r2SCAN+rVV10 predicts that the band of the rock of CH3 bonded to Si (mixed with the antisymmetric Si-C stretch of CH3 bonded to Si; the 2nd highest in wavenumber of 3 such; 2 modes per cell) at the reacting site after the step SiMe3(NMe2) → SiMe3* + NMe2* on Al$_{2}$O$_{3}$(0001) (α phase, bare surface) (1.4 nm² cell) (remark: the product may have lower forms) has a share of the assigned vibration in the band of 59 %. r2SCAN+rVV10 predicts that the reaction O-H* + MoO2Cl2 → O-MoOCl2(OH)* on amorphous Ta$_{2}$O$_{5}$ surface with an OH density of 4.7 nm⁻² (1.27 nm² cell) (remark: one patch of a glass that a learned potential made; other bonds change too; the slab has a lower form) has a Bader net atomic charge of the reacting H at the saddle point of 0.63 e and a Bader net atomic charge of the reacting Mo at the saddle point of 2.62 e. ωB97X-D3(BJ) gives gaseous AlMe(NiPr2) (name: (diisopropylamido)(methyl)aluminium) a zero point energy (ZPE) of 6.311 eV. r²SCAN gives an O atom (neighbours Zn at 1.89 Å (which has 4 O), Zn at 1.94 Å (4 O), In at 2.02 Å (6 O); 3.25 Å from the defect) at an O vacancy holding one H (charge -1; as H on metal; the missing O was bonded to 2 In and 1 Ga; nearest metals Ga at 1.7 Å, In at 2.1 Å, Zn at 2.7 Å, In at 3.4 Å and Zn at 3.5 Å) in amorphous indium gallium zinc oxide with an atomic ratio of In:Ga:Zn = 4:2:3 (remark: such values missed their lab check; a learned potential made the glass; it may ionize in a larger cell; metals trap two of the electrons, and in HSE06 such forms are almost never as stable as charge +1; includes a lasting rearrangement of the glass) an electric quadrupole coupling constant C_Q of the O-17 nucleus of 4.28 MHz and a quadrupolar asymmetry parameter η$_{Q}$ of 0.63. BEEF-vdW on rescaled rev-vdW-DF2 geometries predicts that substitutional F on the Ti site 4.5 Å below the Si-terminated C49-TiSi$_{2}$(021) surface (axes a < c < b, F relaxes off the site) (remark: the same calculation in rev-vdW-DF2 missed its lab check on pure metals; the real surface would probably be partly covered by its own adatoms) has an E$_{sub}$ (F from HF(g) − ½H$_{2}$(g), Ti to Ti(s)) of 4.28 eV. GGA-PBEsol predicts that the 4-formula-unit perovskite SrTiO$_{3}$ cell containing 2 In in place of Ti and 1 vacant O site (lowest arrangement found, stress-free, space group Cm) (remark: not checked against measurements) has a calculated band gap E$_{g}$ of 2.7 eV. binary-encounter-Bethe (BEB) theory on Hartree-Fock orbitals with an ωB97M-V threshold predicts that gaseous Sn(O2CH) (name: (formato)tin) (remark: not checked against measurements) has a total electron ionization (EI) cross-section maximum of 8.40 Å² and an electron kinetic energy at the ionisation cross-section peak (E$_{peak}$) of 72 eV. rev-vdW-DF2 gives the reaction TaCl5* + SiI3* → TaCl4* + SiClI3* on Si-terminated TaSi2(10-12) (remark: further bonds break past the saddle) a d(Ta–Cl) at the transition state for the bond being cleaved of 3.14 Å, a TS Cl···Si distance (bond formation) of 2.64 Å, an imaginary frequency of the transition state (magnitude, rigid slab) of 147 cm⁻¹, a net Bader charge of the adsorbate at the transition state of -1.39 e and a zero-point energy correction to the forward activation energy of -0.01 eV. r2SCAN+rVV10 gives a single W adatom on one layer of pseudomorphic Mo on Ru(0001) (remark: this method missed its lab check on metal adatoms; the added element's arrangement is assumed) an adsorption energy relative to the free atom (negative = bound) of -6.630 eV. transition-state theory on rev-vdW-DF2//r2SCAN+rVV10 predicts that the reaction MoOF4 → MoOF3* + F* on clean Pt(111) (1.07 nm² cell, gas at 10 Pa) (remark: this method missed its lab check on sticking probabilities; its electronic state is in doubt; the product can fall back, so it assumes a further step that takes 1 s; the product is barely a minimum) has a log10(r$_{net}$ / s⁻¹) per site at 150 °C, competing reactions neglected of -18.6, a log10(r$_{net}$ / s⁻¹) per site at 250 °C, competing reactions neglected of -17.3, a log10(r$_{net}$ / s⁻¹) per site at 350 °C, competing reactions neglected of -16.4 and a log10(r$_{net}$ / s⁻¹) per site at 450 °C, competing reactions neglected of -15.8. r2SCAN + T-matrix and Boltzmann transport gives an yttrium atom occupying a tin lattice site (Y$_\text{Sn}$) in rutile tin dioxide in P4$_{2}$/mnm, tetragonal (charge -1, no free-carrier scattering, 1e20 defects/cm³) (remark: this method missed its lab check on dopants that give free carriers) an average phonon-defect scattering rate at 1.5 THz due to the mass difference only of 0.052 ns⁻¹, an average phonon-defect scattering rate at 2 THz due to the mass difference only of 0.19 ns⁻¹, an average phonon-defect scattering rate at 3 THz due to the mass difference only of 1.4 ns⁻¹, an average phonon-defect scattering rate at 4 THz due to the mass difference only of 8.8 ns⁻¹, an average phonon-defect scattering rate at 6 THz due to the mass difference only of 13 ns⁻¹ and an average phonon-defect scattering rate at 8 THz due to the mass difference only of 8.2 ns⁻¹. transition-state theory on r2SCAN+rVV10 predicts that the reaction Si2H6(g) → SiH3* + SiH3* (dissociative adsorption; the two halves go to neighbouring atoms of two dimers in one row) at whichever two nearby dimer atoms give the lowest path (bare Ge and bare Ge) on clean Si(001)-(2×1) surface with Ge as the topmost atomic layer (2.36 nm² cell) (remark: this method missed its lab check on barriers; a lower path may exist) has a log10 of the rate constant in s⁻¹ from the adsorbed state at 800 °C of 7.7 and a log10 of the rate constant in s⁻¹ from the adsorbed state at 1000 °C of 8.4. ωB97M-V//ωB97X-D3(BJ) predicts that the gas-phase dissociative electron attachment e⁻ + OsH3 → OsH2 + H⁻ (remark: not checked against measurements) has a 0 K thermochemical threshold energy of 2.20 eV. LAK on r2SCAN geometries gives bismuth-doped germanium (Fd-3m) with a substitutional dopant concentration of 2.0×10²⁰ cm⁻³ (0.463 at.%) (periodic array of neutral dopants, at the undoped r2SCAN lattice, no spin-orbit coupling, conduction band edge taken at L) (remark: the same calculation in HSE06 missed its lab check) a calculated change in the gap between the host-like VBM and CBM on doping of -0.023 eV. LDA gives wurtzite Zn$_{0.67}$Mg$_{0.33}$O with lanthanum substituted on 12.5% of cation sites and a compensating cation-vacancy concentration of 6.25% of cation sites (stress-free, one quasi-random Zn23Mg16La6O48 cell, single domain) (remark: the same calculation in r2SCAN+rVV10 missed its lab check) a piezoelectric charge coefficient (d33) of 15.5 pm/V, a piezoelectric charge coefficient (d31) of -5.7 pm/V, a piezoelectric charge coefficient (d15) of -10.7 pm/V and a d$_{33}$,f of a substrate-clamped film along the c axis of 9.78 pm/V. GGA-PBEsol gives an indium atom occupying a beryllium lattice site (In$_\text{Be}$) in wurtzite beryllium oxide in P6$_{3}$mc, hexagonal (charge +1) (remark: from a small supercell, whose images affect the defect strongly) an on-site force constant of In along the softest direction of 26.7 eV/Å², an on-site force constant of In along the intermediate principal axis of 28.7 eV/Å² and an on-site spring constant k$_{max}$ of indium in the direction of greatest stiffness of 28.7 eV/Å². r2SCAN+rVV10 gives wurtzite AlN with Mg on 12.5% of the cation sites and Si on 12.5% of the cation sites (stress-free, one quasi-random Al36Mg6Si6N48 cell) an ECN(Al) of 3.9, an average bond length of Al of 1.884 Å, an ECN(Si) of 3.9, an average bond length of Si of 1.774 Å, an ECN(Mg) of 3.9 and an average bond length of Mg of 2.027 Å. scalar-relativistic r2SCAN gives an isolated pair of neutral Ta and W atoms (lowest electronic state found, classical scattering by the repulsive part of the potential, by centre-of-mass energy) (remark: not checked against measurements) a transport cross-section σ$_{tr}$ at E = 100 eV of 4.90 Å², a transport cross-section σ$_{tr}$ at E = 300 eV of 3.40 Å², a transport cross-section σ$_{tr}$ at E = 1000 eV of 2.10 Å² and a transport cross-section σ$_{tr}$ at E = 3000 eV of 1.25 Å². r²SCAN predicts that a suspended (111)-oriented film, 0.71 nm in thickness, of scandium trialuminide in Pm$\bar{3}$m, cubic (3 atomic layers, with 3.5 Cl atoms/nm² adsorbed in an ordered layer on the top face) has a geometry-optimised interlayer separation (layers 1 and 2 from the top) of 2.380 Å and a geometry-optimised interlayer separation (layers 2 and 3 from the top) of 2.426 Å. HSE06-D3(BJ)//r2SCAN+rVV10 predicts that the reaction O-H* + InEt3 → O-InEt2* + C2H6 (first ligand exchange) on OH-covered wurtzite ZnO(0001) with 5.6 bridging OH groups per nm² (1.08 nm² cell) (remark: r2SCAN+rVV10 missed its lab check on barriers; the polar slab has an unscreened field) has an activation barrier from an intermediate of 0.90 eV, a ΔE‡ measured from the infinitely separated reactants of -1.33 eV and an energy barrier of the reverse surface reaction, from adsorbed products of 1.22 eV. HSE06 on r2SCAN geometries gives an In atom (neighbours O at 2.09, 2.14, 2.19, 2.22, 2.23 and 2.25 Å; nearest metal Zn at 3.00 Å; 5.55 Å from the defect) at an O vacancy (charge +1; the missing O was bonded to 2 In and 2 Zn; nearest metals Zn at 2.0 Å, In at 2.0 Å, In at 2.1 Å, Zn at 2.2 Å and Zn at 3.1 Å) in amorphous indium gallium zinc oxide with an atomic ratio of In:Ga:Zn = 5:1:6 (remark: not checked against measurements; a learned potential made the glass; it may ionize in a larger cell; this method's Ga and In couplings were 30 to 70% too small in two measured radicals; the isotropic part lacks core polarization; this form is never the stable one in HSE06) a Fermi contact term for ¹¹⁵In of 51.3 MHz, a weakest principal hyperfine coupling to the indium-115 nucleus of 50.1 MHz, a ¹¹⁵In HFCC (intermediate-magnitude principal component) of 50.2 MHz and a principal value of A(¹¹⁵In) with the largest magnitude of 53.7 MHz. rev-vdW-DF2 predicts that the surface reaction MoO$_{2}$(a) → MoO(a) + O(a) on the Si termination of tetragonal MoSi$_{2}$(112) in the presence of 12.1 preadsorbed O atoms per nm² (1.24 nm² cell) (remark: this method missed its lab check on clean surfaces' barriers; the surface itself rearranges; the layer rearranges into a higher form than its reference, and a lower one may exist; the layer has a lower arrangement that the search missed; may include a further rebuilding of the surface) has an intrinsic activation energy of the surface step, from the adsorbed reactant of 1.15 eV. r²SCAN predicts that an O atom (neighbours Ga at 1.84 Å (which has 3 O), Ga at 2.02 Å (5 O), In at 2.05 Å (5 O); 2.91 Å from the defect) at an O vacancy holding one H (charge -1; as H on metal; the missing O was bonded to 2 In and 1 Ga; nearest metals Ga at 1.9 Å, In at 2.2 Å, In at 2.5 Å, In at 3.5 Å and In at 3.7 Å) in amorphous indium gallium zinc oxide with an atomic ratio of In:Ga:Zn = 3:1:1 (remark: not checked against measurements; a learned potential made the glass; it may ionize in a larger cell; metals trap two of the electrons, and in HSE06 such forms are almost never as stable as charge +1; without the cell's charged background, about 0.2 eV higher per unit of positive charge; with the core hole its sign may differ) has an O 1s XPS binding energy shift (initial-state approximation) referenced to the mean of all O sites in the defect-free film of -0.22 eV and an O 1s binding energy shift in the initial-state approximation, relative to the same atom without the defect of -0.65 eV. transition-state theory on optB88-vdW//r2SCAN+rVV10 gives the reaction [C4H9N]H* + RuO4 → [C4H9N]ORuO2(OH)* at a full inhibitor layer of butylamine (bound by BuNH2 → C4H10N* + ½ H2; 6.1 per nm²) on clean Cu(111) (1.48 nm² cell, gas at 10 Pa) (remark: not checked against measurements; an unconfirmed saddle; the adsorbed precursor is ionized, so this holds only at about one per cell; with estimated vibrations) an activation energy for reaction out of the adsorbed state from the Arrhenius equation at 250 °C of 1.25 eV and a common logarithm of the forward reaction rate coefficient (per second, from the adsorbed state) at 250 °C of 0.3. rev-vdW-DF2 predicts that NbCl4 adsorbed on Si-terminated NbSi2(10-12) has a change in zero-point energy upon adsorption of 0.02 eV, a net QTAIM charge on the adsorbate of -1.32 e, a work function change upon adsorption at one adsorbate per 1.53 nm² of 0.21 eV and a highest harmonic vibrational frequency of the adsorbate of 256 cm⁻¹. r2SCAN+rVV10 predicts that a parallel bilayer of SnSe2 in AbC BcA stacking (sites lettered from the bottom, anions in capitals) (remark: not checked against measurements) has a vacuum-aligned VBM (top-side vacuum, at fractional distance 0.29 from Γ to M) of -6.305 eV, a layer 1 character of the valence-band maximum (bottom layer = 1) of 50 %, a layer 2 character of the valence-band maximum (bottom layer = 1) of 50 %, a CBM at M vs. vacuum (top surface) of -5.461 eV, a layer-projected weight of the conduction band minimum (CBM) on layer 1 from the bottom of 50 % and a layer-projected weight of the conduction band minimum (CBM) on layer 2 from the bottom of 50 %. ωB97M-V//ωB97X-D3(BJ) gives gaseous IrCp(C2Me2) (name: (2-butyne)(cyclopentadienyl)iridium) an Ir 5d contribution to the orbital occupied by the extra electron at the optimized anion geometry of 55 %, a C 2p contribution to the orbital occupied by the extra electron at the optimized anion geometry of 39 % and an excess-electron orbital RMS radius (optimised anion) of 2.0 Å. PBEsol at r2SCAN's lattice predicts that a pair made of an interstitial hydrogen atom and a carbon atom occupying an arsenic lattice site (H$_\text{i}$–C$_\text{As}$) in cubic gallium arsenide (charge 0, C3v symmetry, local vibrational mode: the highest of 4, mainly a stretch of C-H) has a harmonic vibrational frequency (64-site supercell, single k-point) of 2780 cm⁻¹. ωB97M-V//ωB97X-D3(BJ) predicts that the gas-phase dissociative ionization e⁻ + WOCl4(NHMe2) → WOCl4 + HNMe2⁺ + 2 e⁻ (remark: not checked against measurements) has a 0 K thermochemical threshold energy of 9.28 eV. vdW-DF2 gives CF2 adsorbed on bare NiSi(010), in the setting Pnma, whose b is the shortest axis (coverage 0.89 per nm², intact) (remark: the thin slab distorts; the surface is metastable, as it has a lower form; at best metastable, as a reacted form is lower in r2SCAN+rVV10; a bond of the surface opens) a shortest C(adsorbate)-Si(surface) bond length of 2.01 Å. rev-vdW-DF2 predicts that atomic Rh adsorbed on Rh(211) has a net QTAIM charge on the adsorbate of -0.01 e, a work function change upon adsorption at one adsorbate per 1.07 nm² of -0.10 eV and a highest harmonic vibrational frequency of the adsorbate of 176 cm⁻¹. HSE predicts that an interstitial ruthenium atom (Ru$_\text{i}$) in diamond cubic silicon (in its lowest form at each charge) (remark: a charge isn't stable at this strain) has a charge transition level ε(0/-1) relative to the VBM at -2% biaxial strain in the (001) plane, most favorable defect orientation of 0.970 eV, a charge transition level ε(0/-1) relative to the VBM at +2% biaxial strain in the (001) plane, most favorable defect orientation of 0.977 eV, an ε(0/-1) − E$_{VBM}$ for the lowest-energy orientation under [110] uniaxial stress at -1% strain of 1.030 eV and an ε(0/-1) − E$_{VBM}$ for the lowest-energy orientation under [110] uniaxial stress at +1% strain of 1.095 eV.